DFT results

Compound & Symmetry & Functional & Result \\
\hline
GeSi$_7$ & #215 & the study of doping limits (r²SCAN, against HSE06's band edges) & n-type Fermi-level pinning position below the conduction band edge -1.38 eV; p-type doping limit above the VBM -1.45 eV; lesser of the p-type doping limit above E$_V$ and the n-type doping limit below E$_C$ -1.45 eV \\
Cd(SH)Br & #186 & the study of doping limits (r²SCAN+rVV10, against HSE06's band edges) & n-type Fermi-level pinning position below the conduction band edge 1.46 eV \\
GaAlP$_2$ & #115 & the study of doping limits (r²SCAN, against HSE06's band edges) & n-type Fermi-level pinning position below the conduction band edge -0.50 eV; p-type doping limit above the VBM -0.26 eV \\
chalcopyrite CuAlS$_2$ & #122 & the study of doping limits (r²SCAN, against HSE06's band edges) & n-type Fermi-level pinning position below the conduction band edge 1.47 eV; p-type doping limit above the VBM -0.28 eV; lesser of the p-type doping limit above E$_V$ and the n-type doping limit below E$_C$ -0.28 eV \\
antiperovskite K$_3$OI & - & the study of doping limits (r²SCAN+rVV10, against HSE06's band edges) & n-type Fermi-level pinning position below the conduction band edge -0.38 eV; p-type doping limit above the VBM -0.38 eV \\
SnIrSe & P21/c & the study of doping limits (r²SCAN+rVV10, against HSE06's band edges) & n-type Fermi-level pinning position below the conduction band edge -0.39 eV; p-type doping limit above the VBM -0.35 eV \\
HgAl2Te4 & I-4 & the study of doping limits (r²SCAN+rVV10, against HSE06's band edges) & n-type Fermi-level pinning position below the conduction band edge 0.35 eV; p-type doping limit above the VBM 0.37 eV \\
K$_2$BeSe$_2$ & #72 & the study of doping limits (r²SCAN, against HSE06's band edges) & n-type Fermi-level pinning position below the conduction band edge 0.85 eV; p-type doping limit above the VBM -0.15 eV \\
La$_6$MoO$_{12}$ & #148 & the study of doping limits (r²SCAN, against HSE06's band edges) & n-type Fermi-level pinning position below the conduction band edge 0.64 eV; p-type doping limit above the VBM 1.36 eV \\
Ga$_2$TeSe$_2$ & #109 & the study of doping limits (r²SCAN+rVV10, against HSE06's band edges) & n-type Fermi-level pinning position below the conduction band edge 0.24 eV \\
GaAl2N3 & Cm & the study of doping limits (r²SCAN, against HSE06's band edges) & n-type Fermi-level pinning position below the conduction band edge -0.17 eV; p-type doping limit above the VBM 0.42 eV \\
BaLaAuS$_3$ & #63 & the study of doping limits (r²SCAN, against HSE06's band edges) & n-type Fermi-level pinning position below the conduction band edge 1.333 eV; p-type doping limit above the VBM 0.19 eV \\